1. (101)-oriented alpha-cristobalite SiO2 with 4.9 Q3 Si-OH surface sites per nm², band of the O-H stretch of hydrogen-bonded OH bonded to Hf and Si (one mode per cell) at the reacting site before the step O-HfCl3* + H2 → O-HfHCl2* + HCl (earlier: HfCl4 binds at O-H and loses Cl as HCl), 1.6 nm² cell: rev-vdW-DF2 (remark: not checked against measurements) out-of-plane IR intensity per cell 0.7 km/mol